Calculated properties

r2SCAN gives CFe$_3$V$_3$ (#227) a bulk modulus B$_0$ of 193 GPa.
r2SCAN predicts that La5Ni5Cu2 (C2/m) has an imaginary part of the dielectric constant due to interband transitions at 3 eV of 15 and an imaginary part of the dielectric constant due to interband transitions at 5 eV of 6.2.
r2SCAN predicts that RbBaPuO4 (I4mm) has a first-neighbor distance r(Pu–O) of 2.00 angstrom, a first-neighbor distance r(Ba–O) of 2.71 angstrom and a first-neighbor distance r(Rb–O) of 2.72 angstrom.
r2SCAN predicts that AuCu$_2$Sc$_8$ (#12) has a modulus of elasticity in shear of 33.0 GPa, a modulus of elasticity in tension of 85.2 GPa, a Poisson coefficient of 0.29, a crystallographic density D$_x$ of 4.89 g cm⁻³, a bulk modulus −V(∂P/∂V) of 67.9 GPa and an elastic anisotropy (universal index) of 0.52.
r2SCAN+U gives K$_5$Np$_3$O$_{12}$ (#189) a ⟨q$_{Bader}$⟩(K) of 0.86 e, a ⟨q$_{Bader}$⟩(Np) of 2.82 e and a ⟨q$_{Bader}$⟩(O) of -1.07 e.
HSE06 predicts that CaBr2·4H2O (P-1) has a computed minimum vertical gap between the valence and conduction bands of 5.79 eV and a computed E$_g$ (with SOC) of 5.72 eV.
r2SCAN gives TaW$_3$ (#123) a ⟨q$_{Bader}$⟩(Ta) of 0.79 e and a ⟨q$_{Bader}$⟩(W) of -0.26 e.
r2SCAN gives ZnAg₂KF₅ (#71) a number of electrons in occupied 3p states per K atom of 6.0, an occupied K 3p band center relative to the valence band maximum of -11.80 eV, a number of electrons in occupied 4d states per Ag atom of 10, an occupied Ag 4d band center relative to the valence band maximum of -0.91 eV, a number of electrons in occupied 3d states per Zn atom of 9.9 and an occupied Zn 3d band center relative to the valence band maximum of -4.00 eV.
r2SCAN predicts that ordered ZrGa$_{0.5}$Al$_{2.5}$ (#55) has a principal EFG component V$_{zz}$ at the Zr site of -0.16 ×10²¹ V/m², an EFG asymmetry parameter η at the Zr site of 0.56, an absolute value of the nuclear quadrupole coupling constant of zirconium of 0.693 MHz, a position of the highest-frequency peak in the zirconium NQR spectrum of 0.197 MHz, a principal EFG component V$_{zz}$ at the Ga site of 6.37 ×10²¹ V/m² and an EFG asymmetry parameter η at the Ga site of 0.02.
r2SCAN gives Au8Zn2Sb (C2/m) a principal EFG component V$_{zz}$ at the Zn site of -2.32 ×10²¹ V/m², an EFG asymmetry parameter η at the Zn site of 0.93, an absolute value of the nuclear quadrupole coupling constant of zinc of 6.83 MHz, a position of the highest-frequency peak in the zinc NQR spectrum of 1.83 MHz, a principal EFG component V$_{zz}$ at the Sb site of 5.87 ×10²¹ V/m² and an EFG asymmetry parameter η at the Sb site of 0.45.
r2SCAN+U shifted to the HSE06 gap gives ClFe$_2$H$_3$O$_3$ (#14) a photon energy at which the direct absorption coefficient reaches 1 μm⁻¹ of 3.88 eV, a computed optical absorption onset relative to E$_g$ of 0.53 eV, a photon energy at which the direct absorption coefficient reaches 10 μm⁻¹ of 6.14 eV, an α at 589 nm (direct transitions only) of 0.00 per μm and an ideal solar conversion efficiency of a 0.5 micron thick PV cell without phonon-assisted absorption of 0.1 %.
r2SCAN gives Ba2SrZn3 (P4/mmm) a bare Drude plasma energy of 4.49 eV, a lowest bare plasma energy over all polarisations of 4.07 eV, an energy of the lowest-lying plasmon of 8.71 eV, a plasmonic figure of merit −ε′/ε″ at 633 nm of 0.50, a solar absorptance of an opaque sample of 34 % and a visible light transmittance of a 10 nm film of 37 %.
r2SCAN gives CuLaPt (#187) an atomic volume of 22 Å³ per atom.
r2SCAN predicts that Ag$_6$AuZn$_2$ (#12) has a computed E$_g$ (with SOC) of 0.00 eV.
r2SCAN+rVV10 gives CuInTe$_4$Y$_2$ (#63) an electron effective mass along the a axis of 0.23 mₑ, a conduction-band effective mass along b of 0.70 mₑ and a m$_e$* along c of 14 mₑ.
r2SCAN predicts that Ca$_3$Pt$_2$Zn$_9$ (#71) has an unscreened plasma frequency of 4.53 eV, an rms electron group velocity at E$_F$ of 5.90 ×10⁵ m/s, an electrical resistivity times electron MFP of 15.3 ×10⁻¹⁶ Ω m², a smallest intraband plasma frequency of 3.87 eV, an ω$_p$,max of 5.19 eV and a product of resistivity and electron mean free path along the most favourable axis of 12.0 ×10⁻¹⁶ Ω m².